Computed values

HISS run on O vacancy with added 2 H near the interface of SiO2 on Si(001) (model 2), d_int = 1.4 Å (in a-SiO₂, from interface #1) (remark: one site in one model; not checked against measurements) finished: binding energy (positive if bound) relative to 2 free H atoms (charge 0 before and after) = 5.20 eV, binding energy (positive if bound) relative to 2 free H atoms (Fermi level at the VBM of Si) = 5.20 eV, binding energy (positive if bound) relative to 2 free H atoms (Fermi level at mid-gap of Si) = 5.20 eV, binding energy (positive if bound) relative to 2 free H atoms (Fermi level at the CBM of Si) = 5.20 eV
HSE06 run on O vacancy with 2 H atoms added near the interface between SiO₂ and the polar faces of GaN, amorphous SiO₂ on GaN(0001) (Ga face), interface no. 1, 0.7 Å from the interface into the SiO₂ (remark: one site in one model; the passivant doesn't stay bonded at the defect; not checked against measurements) finished: binding energy (positive if bound) relative to 2 free H atoms (Fermi level at the VBM of GaN) = 7.13 eV